{"formula": "the reaction Al(dmap)I2* → AlI2* + dmap* on Al/Ni-terminated NiAl(110)", "case": "dmap: 1-dimethylamino-2-propoxide", "xc": "harmonic transition-state theory on r²SCAN+rVV10//rev-vdW-DF2", "remark": "the same calculation in rev-vdW-DF2 missed its lab check on barriers; the barrier may be far too high, as the path may not begin at the reactant's lowest pose; DFT didn't follow the whole path", "300 °C reverse rate constant per site at unit coverages, log10(k/s⁻¹)": 7.5, "log10 of the reactive uptake coefficient per gas-surface collision at T = 300 °C": 0.0}
{"formula": "one adsorbed Ir atom at an A-type step (square microfacet) of Ir(111) with an alternating Ir–Sn step edge", "xc": "RPBE", "remark": "the same calculation in r2SCAN+rVV10 missed its lab check on barriers; the adatom is metastable, as it's lower once it enters or rearranges the surface; the added element's arrangement is assumed", "diffusion barrier for hops on the terrace above the step [eV]": 0.359, "ledge diffusion barrier, hopping at the foot of the step [eV]": 1.091, "step-descent barrier by hopping, from the upper step edge [eV]": 0.867, "saddle-point energy for hopping down the step relative to the terrace-diffusion saddle point [eV]": 0.443, "step-descent barrier by exchange, from the upper step edge [eV]": 0.076, "step-edge (Ehrlich–Schwoebel) barrier for interlayer exchange, descent saddle minus terrace saddle [eV]": -0.349}
{"formula": "the gas-phase oxidative addition W(CO)5 + H2O → WH(OH)(CO)5", "xc": "transition-state theory with Eckart tunneling on ωB97M-V//ωB97X-D3(BJ)", "remark": "this method missed its lab check on rates; may be far slower at low pressure", "log10 of the bimolecular rate constant in cm³/(molecule·s) at 100 °C (high-pressure limit)": -23.5, "log10 of the bimolecular rate constant in cm³/(molecule·s) at 200 °C (high-pressure limit)": -21.3, "log10 of the bimolecular rate constant in cm³/(molecule·s) at 300 °C (high-pressure limit)": -19.7, "log10 of the bimolecular rate constant in cm³/(molecule·s) at 400 °C (high-pressure limit)": -18.6}
{"formula": "an isolated pair of neutral He and Ga atoms", "case": "lowest electronic state found, relative to the separate atoms", "xc": "scalar-relativistic MP2", "remark": "not checked against measurements", "pair interaction energy at an interatomic distance of 0.3 Å [eV]": 523.5, "pair interaction energy at an interatomic distance of 0.35 Å [eV]": 356.9, "pair interaction energy at an interatomic distance of 0.4 Å [eV]": 254.3, "pair interaction energy at an interatomic distance of 0.45 Å [eV]": 187.9, "pair interaction energy at an interatomic distance of 0.5 Å [eV]": 142.7, "pair interaction energy at an interatomic distance of 0.6 Å [eV]": 85.72}
{"formula": "gas-phase reaction [MnCl2]2 → 2 MnCl2", "xc": "PBE0-D3(BJ)", "remark": "not checked against measurements; a ground state's spin is unsure", "dissociation enthalpy at 298 K [kJ/mol]": 140.2, "ΔS of reaction at T = 298 K and p = 1 bar [J/(mol K)]": 163}
{"formula": "F interstitial in amorphous In-Zn-O (In:Zn = 1:3)", "case": "site where it relaxes to a fluoride ion in the -1 charge state, d(F–Zn) = 2.04, 2.09, 2.26 Å, EF = EC, μ_F = ½E(F2)", "xc": "DD-PBE0", "remark": "a learned potential made the glass; not checked against measurements; one site in one model", "defect formation energy, q = -1 [eV]": -3.34}
{"formula": "Li2PtGa", "sg": "#216", "case": "(110) single crystal, in-plane transport perpendicular to [1-10], fully diffuse surface scattering (p = 0)", "xc": "r²SCAN + a Boltzmann size-effect model", "remark": "not checked against measurements; its bulk resistivity comes from a calculation that missed its lab check", "electrical resistivity at T = 295 K for a square cross-section interconnect line with 5 nm width [μΩ cm]": 29.7, "electrical resistivity at T = 295 K for a square cross-section interconnect line with 10 nm width [μΩ cm]": 18.8, "electrical resistivity at T = 295 K for a square cross-section interconnect line with 20 nm width [μΩ cm]": 13.4}
{"formula": "In-Ga-Zn oxide (amorphous, 1:3:2 metal atomic ratio)", "case": "Ga atom (bonded to 4 O; 1.90 Å from the defect) at an O vacancy (charge +2; the missing O was bonded to 3 Ga; nearest metals Ga at 1.7 Å, Ga at 1.9 Å, Zn at 3.1 Å, Zn at 3.3 Å and Ga at 3.4 Å)", "xc": "LAK on r²SCAN geometries", "remark": "such values missed their lab check; a learned potential made the glass; includes a lasting rearrangement of the glass", "⁷¹Ga quadrupolar coupling constant C_Q [MHz]": 15.9}